Computed values

Crystal & Symmetry & System & Functional & Remark & Result \\
\hline
Cd2Be3Te5 & I-4m2 & - & MS0 & doubtful: it includes the strain energy of another functional's geometry & ΔHf -0.41 eV/atom \\
Si2Ge3C & P3m1 & - & HSE06 hybrid DFT & - & ΔHf 0.44 eV/atom \\
B7NP6 & I-4m2 & +3% biaxial strain in the (001) plane, other dimensions held & optB88-vdW & - & theoretical E_gap 0.82 eV \\
Pb2SnS3 & Pmmn & +1% biaxial strain in the (001) plane, other dimensions held & HSE06 hybrid DFT & - & theoretical smallest valence-to-conduction band gap at the same k-point 1.256 eV; E_strained − E_unstrained 1.937 meV/atom; average in-plane normal stress (+ tensile, − compressive) 1.202 GPa \\